Computed values

At the r2SCAN level, ordered Ga0.25Al0.75Sb0.25As0.75 (P3m1) shows an elastic stiffness c33 of 150.8 GPa, an elastic stiffness c44 of 32.67 GPa, a Voigt-Reuss-Hill Poisson ratio ν_VRH of 0.252, an empirical Vickers hardness estimate of 6.100 GPa, a polycrystalline longitudinal elastic wave velocity v_l of 5.377 km s⁻¹ and a transverse sound velocity v_t of the polycrystalline aggregate of 3.094 km s⁻¹.